Simulation summary

- WVO4 (Pmn21), -1.5% biaxial strain in the (010) plane: rSCAN magnetic moment 0.34 μB per atom
- Al6MoO12 (R-3), +2.25% shear strain between [11-20] and [1-100]: r2SCAN meta-GGA computed band gap 2.72 eV